First-principles data

r2SCAN meta-GGA run on cubic zinc telluride (ZnTe) (space group F-43m, no. 216), phosphorus substitutional on zinc, charge +1 finished: P off-site displacement Δr = 0.00 Å